Computed values

At the PBEsol level, diffusion of the pair of substitutional Si and a vacancy on Cu sites along the (101)[010] symmetric tilt grain boundary in θ-CuAl2 (remark: not checked against measurements; a lower structure of the clean boundary exists) shows a defect segregation energy, E_seg, from the CuAl2 bulk to the boundary (negative for attraction) of -0.03 eV.